| crystal | symmetry | system | functional | remark | result |
|---|---|---|---|---|---|
| PdNiGe2 | Pmc21 | -4.5% biaxial strain in the (001) plane, other dimensions held | r2SCAN meta-GGA | - | average nearest-neighbor distance ⟨dNN⟩ 2.349 Å; shortest Ge–X distance (X in the first shell) 2.323 Å; largest Ge–ligand distance in the first coordination shell 2.784 Å |
| InB2N3 | Cm, monoclinic | sheared by +1.5% between the [100] and [010] axes | DFT (PBE) | - | average nearest-neighbor distance ⟨dNN⟩ 1.570 Å; shortest B–X distance (X in the first shell) 1.446 Å; largest B–ligand distance in the first coordination shell 1.524 Å |
| silver bromide (AgBr) | Cmcm, orthorhombic | same cell size and shape as InBr | r2SCAN meta-GGA | doubtful | average nearest-neighbor distance ⟨dNN⟩ 2.649 Å; average distance from the Ag site to its 7 nearest neighbors 3.383 Å |
| gadolinium yttrium oxide (GdYO3) | P3m1, trigonal | same cell size and shape as LaYO3 | DFT (PBE) | - | average nearest-neighbor distance ⟨dNN⟩ 2.361 Å; average distance from the Gd site to its 7 nearest neighbors 2.474 Å |
| vanadium nickel tin silicide (V4Ni4SnSi3) | P-43m, cubic | under uniaxial strain of -2.4% in the [111] direction, other dimensions fixed | DFT (PBE) | - | average nearest-neighbor distance ⟨dNN⟩ 2.341 Å; shortest V–X distance (X in the first shell) 2.248 Å; largest V–ligand distance in the first coordination shell 2.465 Å |
| TiSeTe | - | sheet | DFT (PBEsol) | - | average nearest-neighbor distance ⟨dNN⟩ 2.597 Å; geometric thickness (center to center of the outermost atoms) 3.292 Å; cell parameter a 3.565 Å; average distance from the Ti site to its 6 nearest neighbors 2.640 Å |
| demicheleite-(Br) (BiSBr) | - | under uniaxial strain of +3.6% in the [010] direction, other dimensions fixed | r²SCAN+D3(BJ) | - | average nearest-neighbor distance ⟨dNN⟩ 2.740 Å; shortest S–X distance (X in the first shell) 2.591 Å; largest S–ligand distance in the first coordination shell 2.757 Å |
| Ga2AlAs2Sb | Imm2, orthorhombic | under uniaxial strain of -2.25% in the [100] direction, other dimensions fixed | r2SCAN meta-GGA | - | average nearest-neighbor distance ⟨dNN⟩ 2.479 Å; shortest Ga–X distance (X in the first shell) 2.453 Å; largest Ga–ligand distance in the first coordination shell 2.584 Å |
| PbBi | P4/mmm | on the lattice of NaBi | DFT (PBE) | - | average nearest-neighbor distance ⟨dNN⟩ 3.443 Å; average distance from the Pb site to its 12 nearest neighbors 3.453 Å |
| B4AlNAs4 | R3m | on the lattice of B4AlNP4 | DFT (PBEsol) | - | average nearest-neighbor distance ⟨dNN⟩ 1.874 Å; mean radius of the first coordination shell around the arsenic site 1.970 Å |
| rutile VO2 | P42/mnm | +2.4% biaxial strain in the (110) plane, other dimensions held | DFT (PBEsol) | - | average nearest-neighbor distance ⟨dNN⟩ 1.929 Å; shortest O–X distance (X in the first shell) 1.920 Å; largest O–ligand distance in the first coordination shell 1.985 Å |
| niobium titanium oxide (NbTi3O8) | P2/m, monoclinic | (010) biaxial strain, ε∥ = +1%, ε⊥ = 0 | DFT (PBEsol) | - | average nearest-neighbor distance ⟨dNN⟩ 1.973 Å; shortest Ti–X distance (X in the first shell) 1.937 Å; largest Ti–ligand distance in the first coordination shell 2.038 Å |
| GeBiSbTe4 | - | ultrathin sheet, +2% equibiaxial in-plane strain | DFT (PBE) | - | average nearest-neighbor distance ⟨dNN⟩ 3.031 Å; geometric thickness (center to center of the outermost atoms) 11.05 Å; shortest Sb–X distance (X in the first shell) 3.044 Å; largest Sb–ligand distance in the first coordination shell 3.214 Å |
| W2Mo2S3Se5 | P3m1 | +1.6% biaxial strain in the (0001) plane, other dimensions held | PBE+D3(BJ) | - | average nearest-neighbor distance ⟨dNN⟩ 2.481 Å; shortest W–X distance (X in the first shell) 2.428 Å; largest W–ligand distance in the first coordination shell 2.545 Å |
| lead calcium titanium oxide (PbCaTi2O6) | P4/mmm, tetragonal | same cell size and shape as PbCaZr2O6 | r2SCAN meta-GGA | - | average nearest-neighbor distance ⟨dNN⟩ 2.217 Å; average distance from the Ti site to its 6 nearest neighbors 2.067 Å |
| niobium tungsten carbide (Nb3W3C5) | Cm, monoclinic | under uniaxial strain of +2.4% in the [100] direction, other dimensions fixed | DFT (PBE) | - | average nearest-neighbor distance ⟨dNN⟩ 2.122 Å; shortest W–X distance (X in the first shell) 2.057 Å; largest W–ligand distance in the first coordination shell 2.253 Å |
| intermetallic AuPdSn2 | P-3m1, trigonal | same cell size and shape as AuCuSn2 | DFT (PBE) | - | average nearest-neighbor distance ⟨dNN⟩ 2.724 Å; average distance from the Pd site to its 8 nearest neighbors 2.751 Å |
| CaHfO2F2 | R3m | on the lattice of CaTiO2F2 | DFT (PBEsol) | - | average nearest-neighbor distance ⟨dNN⟩ 2.103 Å; mean radius of the first coordination shell around the hafnium site 1.935 Å |
| tungsten rhenium telluride (WReTe4) | - | ultrathin sheet | DFT (PBE) | - | average nearest-neighbor distance ⟨dNN⟩ 2.705 Å; geometric thickness (center to center of the outermost atoms) 4.048 Å; cell parameter a 3.409 Å; b lattice parameter 6.270 Å; average distance from the Re site to its 6 nearest neighbors 2.723 Å |
| iridium lead oxide (Ir2Pb2O7) | Fd-3m, cubic | (111) biaxial strain, ε∥ = +2%, ε⊥ = 0 | DFT (PBEsol) | - | average nearest-neighbor distance ⟨dNN⟩ 2.068 Å; shortest Pb–X distance (X in the first shell) 2.243 Å; largest Pb–ligand distance in the first coordination shell 2.256 Å |
| Mg2CdIn2SiO8 | Cm | +1.6% biaxial strain in the (001) plane, other dimensions held | r2SCAN meta-GGA | - | average nearest-neighbor distance ⟨dNN⟩ 1.944 Å; shortest Si–X distance (X in the first shell) 1.656 Å; largest Si–ligand distance in the first coordination shell 1.811 Å |
| As2S3 | C2/m, monoclinic | same cell size and shape as As2Se3 | PBE+D3(BJ) | - | average nearest-neighbor distance ⟨dNN⟩ 2.394 Å; mean radius of the first coordination shell around the sulfur site 2.622 Å |
| copper tantalum sulfide (CuTaS3) | Amm2, orthorhombic | same cell size and shape as NaTaS3 | DFT (PBEsol) | - | average nearest-neighbor distance ⟨dNN⟩ 2.314 Å; average distance from the Cu site to its 11 nearest neighbors 3.196 Å |
| iridium gold nitride (IrAu3N) | Pm-3m, cubic | same cell size and shape as IrCu3N | DFT (PBEsol) | - | average nearest-neighbor distance ⟨dNN⟩ 2.064 Å; average distance from the Au site to its 2 nearest neighbors 1.906 Å |
| gold germanide (Au2Ge) | P6_3/mmc, hexagonal | same cell size and shape as Au2In | DFT (PBEsol) | - | average nearest-neighbor distance ⟨dNN⟩ 2.781 Å; average distance from the Ge site to its 11 nearest neighbors 2.954 Å |
| InTeI | P2_1/c, monoclinic | same cell size and shape as AuTeI | r²SCAN+D3(BJ) | - | average nearest-neighbor distance ⟨dNN⟩ 2.833 Å; average distance from the In site to its 4 nearest neighbors 2.846 Å |
| tantalum tungsten molybdenum selenide (TaWMo2Se8) | Pmm2, orthorhombic | sheared by +2.25% between the [100] and [001] axes | PBE+D3(BJ) | - | average nearest-neighbor distance ⟨dNN⟩ 2.536 Å; shortest W–X distance (X in the first shell) 2.533 Å; largest W–ligand distance in the first coordination shell 2.548 Å |
| BiSbTe3 | - | sheet, +4.5% biaxial strain in its plane | DFT (PBEsol) | - | average nearest-neighbor distance ⟨dNN⟩ 3.077 Å; geometric thickness (center to center of the outermost atoms) 7.076 Å; shortest Te–X distance (X in the first shell) 3.028 Å; largest Te–ligand distance in the first coordination shell 3.250 Å |
| Ga3SbSe6 | - | ultrathin sheet | DFT-LDA | - | average nearest-neighbor distance ⟨dNN⟩ 2.450 Å; geometric thickness (center to center of the outermost atoms) 6.587 Å; cell parameter a 3.823 Å; b lattice parameter 6.665 Å; average distance from the Ga site to its 6 nearest neighbors 2.789 Å |
| TiWSi4 | Amm2 | +1.6% biaxial strain in the (001) plane, other dimensions held | DFT (PBE) | - | average nearest-neighbor distance ⟨dNN⟩ 2.594 Å; shortest Ti–X distance (X in the first shell) 2.674 Å; largest Ti–ligand distance in the first coordination shell 2.727 Å |
| lithium bismuth chloride (LiBiCl6) | R-3, rhombohedral | under uniaxial strain of +2% in the [0001] direction, other dimensions fixed | DFT (PBEsol) | - | average nearest-neighbor distance ⟨dNN⟩ 2.520 Å; shortest Bi–X distance (X in the first shell) 2.511 Å; largest Bi–ligand distance in the first coordination shell 2.511 Å |
| intermetallic TiNbMo2 | Imm2, orthorhombic | (001) biaxial strain, ε∥ = +2.4%, ε⊥ = 0 | DFT (PBEsol) | - | average nearest-neighbor distance ⟨dNN⟩ 2.727 Å; shortest Ti–X distance (X in the first shell) 2.784 Å; largest Ti–ligand distance in the first coordination shell 3.232 Å |